Crystal, Symmetry, System, Theory, Remark, Result
GaN, P6₃mc, "Na interstitial at a threading edge dislocation, Burgers vector 1/3⟨11-20⟩, line along [0001], glide plane (1-100), core structure: 5/7 ring, one defect per 10.4 Å of line", dielectric-dependent r²SCAN hybrid on r²SCAN geometries, the same calculation in r2SCAN missed its lab check in Si, binding energy to the dislocation in charge state +1 (positive = attractive) 3.44 eV
amorphous In-Ga oxide (In:Ga = 1:2), -, "Ga atom (with a share of the trapped electrons; neighbours O at 1.84, 1.92 and 1.99 Å; nearest metal In at 2.58 Å; 4.33 Å from the defect) at interstitial H (charge -1; as a hydroxyl; nearest metals Ga at 2.4 Å, In at 2.7 Å, Ga at 2.8 Å, Ga at 3.1 Å and Ga at 3.2 Å)", HSE06 ΔSCF on r²SCAN geometries, "not checked against measurements; a learned potential made the glass; metals trap two of the electrons, and in HSE06 such forms are almost never as stable as charge +1; includes a lasting rearrangement of the glass; without the cell's charged background, about 0.2 eV higher per unit of positive charge", core-electron binding energy shift ΔCEBE of Ga 2p from the Ga mean in the defect-free film -0.88 eV
W(110) surface with a 1/2 ML (2×1) oxygen overlayer in threefold sites, -, "Cl atom (in Cl3Hf; bonded to Hf, and to 2 W of the surface) of the adsorbed product of the step HfCl4 → HfCl3* + Cl*, coverage 0.88 per nm²", r²SCAN ΔSCF on r²SCAN+rVV10 geometries, not checked against measurements; the product may have lower forms, "Cl 2p3/2 BE shift (after adding the work function of the surface without adsorbates, reference: Cl attached to Hf in HfCl₄ vapor) -2.09 eV; Cl 2p3/2 BE shift, initial-state part (adsorbate-free surface WF added, reference: Cl bonded to Hf in gas-phase HfCl₄) 0.53 eV; Cl 2p3/2 BE shift due to final-state effects, referenced to Cl bound to Hf in HfCl₄ vapor (WF of the adsorbate-free surface added to the BE) -2.62 eV"
clean Ta(110), -, "reaction WCl5 → WCl4* + Cl* (dissociative adsorption), 1.23 nm² cell", r²SCAN+rVV10, -, zero-point correction to E_ads before reaction 0.02 eV
Mo₂C, Pbcn, "ζ-Fe2N-type structure, axes a < c < b, in shear on (010) along [001], other stresses relaxed", r2SCAN meta-GGA, not checked against measurements; in r2SCAN an instability sets in before the peak, engineering shear strain at peak shear stress 21 %
"slab model of the tetragonal HfO₂ (110) surface (P42/nmc, free-standing, 6 cation layers)", -, "indexed on a 3.6 × 3.6 × 5.2 Å cell, with 1 NH3 taken up on each face per 26 Å² cell", r²SCAN+rVV10, not checked against measurements; it may have no barrier to the lower form; only metastable, "in-plane surface stress τ in the direction of the 5.04 Å cell vector (positive in tension) -1.09 N/m; surface stress f⊥ (perpendicular to the 5.04 Å cell edge, positive for tension) -0.03 N/m; magnitude of the shear component of the surface stress along the 5.04 Å axis 0.01 N/m"
bare (111)B face of GaAs reconstructed with 2×2 periodicity, -, "reaction AsH2C(CH3)3(g) → AsHC(CH3)3* + H* (dissociative adsorption) at two atoms of one trimer (bare As and bare As), 1.66 nm² cell", RPBE//r²SCAN+rVV10, r2SCAN+rVV10 missed its lab check on barriers, barrier height referenced to the adsorbed state 2.02 eV; apparent barrier referenced to separated reactants 2.30 eV; activation energy for the back reaction 1.85 eV; overall energy barrier (largest rise from any state to a later one) 2.30 eV
C, Fd-3m, "S_C-B_C, in its lowest form at each charge", DD-r²SCAN, -, "lowest of the three principal elastic dipole components, charge -1, Fermi level pinned to the VBM (positive = lattice dilation) 5.0 eV; P2 (principal elastic dipole components ordered P1 ≤ P2 ≤ P3, positive = expansive), q = -1, EF = E_VBM 17.4 eV; highest principal component of the elastic dipole tensor, P_max (charge state -1, Fermi level at the valence band maximum, positive for expansion of the host) 67.9 eV"
perovskite BaTiO3 with 1 Na for Ba and 1 Nb for Ti in 8 formula units, -, "one quasi-random cell, stress-free, space group R3m, pseudocubic axes a ≤ b ≤ c, single domain at 0 K and fixed strain", r²SCAN+rVV10 with PBEsol's Born charges and ε∞, "this method missed its lab check; the cell is polar, so this may be a frozen ferroelectric's response", orientationally averaged static dielectric constant 75.3; static εr (E ∥ a) 75.3; static εr along b 75.3; static dielectric constant along c 75.3
InGaZnO₄, P2/m, "Vac_In-Ga_Zn, with its cations ordered, on the In site with 6 O neighbours at a mean 2.19 Å, net spin 1 μB at charge -1 and 0 μB at charge -2", HISS, this method missed its lab check, (2-/-) thermodynamic transition level above the valence band edge 1.87 eV; (2-/-) thermodynamic transition level below the conduction band edge 2.18 eV
a-Al₂O₃/a-InGaZn₄O₇ stack, -, added N atom (bonded to 2 Al at 1.84 to 2.32 Å and 3 Zn at 1.90 to 2.15 Å; 0.1 Å into the amorphous InGaZn4O7 from the interface) at an O vacancy with 2 N in place of 2 O beside it (charge 0; 0.7 Å into the amorphous Al2O3 from the interface) in a stack, r²SCAN ΔSCF on HSE06 geometries, atoms' shifts narrowly missed their lab check; one small model of the interface; includes a wider rearrangement of the stack; atoms move off their sites, "XPS binding energy of N 1s from the valence-band edge of amorphous InGaZn₄O₇, with single-line calibration to experiment 395.01 eV"
HfZrO4, Pc, "F on O's site next to Ga on Hf's site, polar orthorhombic phase, Hf and Zr in alternate (001) planes, charge -1, spin 1/2, on the O site with 2 Hf and 1 Zr at a mean 2.11 Å, about C1 symmetry, nucleus: Ga with 3 O at 1.97 to 2.00 Å, part of the defect and with the most spin", DD-PBE0 on HSE06 geometries, this charge is never the stable one, CQ(⁶⁹Ga) 17.9 MHz; Voronoi atomic spin population ρ 0.496 electrons
clean Ag(111), -, "ordered monolayer of the phosphonic acid C11H26NO3P (R-PO(OH)2 → RPO3H* + ½ H2, R = 11-aminoundecyl), 4.63 molecules per nm², 1 per cell", optB88-vdW on rev-vdW-DF2 geometries, not checked against measurements; noisy by about 0.05 eV, work function of the bare surface 4.80 eV
amorphous Ga₂O₃, -, "Ga atom (bonded to 4 O; to 5 O without the defect; 3.44 Å from the defect) at an O vacancy holding two H (charge 0; as two H on metals; the missing O was bonded to 3 Ga; nearest metals Ga at 1.9 Å, Ga at 2.2 Å, Ga at 2.6 Å, Ga at 2.7 Å and Ga at 2.9 Å)", r2SCAN meta-GGA, not checked against measurements; a learned potential made the glass; with the core hole its sign may differ, "ΔEB(Ga 1s, initial state) with respect to the pristine-film Ga average -0.47 eV; change in the atom's initial-state Ga 1s binding energy on introducing the defect -0.44 eV"
zinc-blende SiGe, F-43m, "Ir on Si's site, an ordered alloy, net spin 0 μB at charge +1 and 1 μB at charge 0", HSE06 hybrid DFT, -, (0/+) thermodynamic transition level above the valence band edge 0.52 eV; (0/+) thermodynamic transition level below the conduction band edge 0.57 eV
the gas-phase oxidative addition Rh(acac)(cod) + N2H4 → Rh(acac)(NH2)2(cod), -, "acac: acetylacetonate, cod: 1,5-cyclooctadiene", ωB97X-D3(BJ), -, Hirshfeld atomic charge q(Rh) in the product 0.52 e